With r²SCAN, we obtain for the perfect a/2⟨110⟩ edge dislocation with a ⟨110⟩ line on {001} in GaSb (gallium(III) antimonide) in No. 216 (Burgers vector 1/2⟨110⟩, line along ⟨110⟩, glide plane (001), core structure: 5/7 ring, dipole array with cores 22 Å apart) (remark: not checked against measurements; the crystal between the cell's cores is strongly sheared) a minimum relative change in atomic Voronoi volume at the Sb core, relative to bulk of -9.7 % and a maximum change in atomic Voronoi volume relative to bulk at the Sb core of 20.7 %.
Calculations on the 1/6⟨20-23⟩ partial dislocation in InN (indium mononitride) in No. 186 (Burgers vector 1/6⟨2-203⟩, line along ⟨11-20⟩, fault plane (0001), lowest core structure found, dipole array with cores 15 Å apart) with r²SCAN (remark: not checked against measurements) yield a minimum relative change in atomic Voronoi volume at the In core, relative to bulk of -7.3 % and a maximum change in atomic Voronoi volume relative to bulk at the In core of 17.3 %.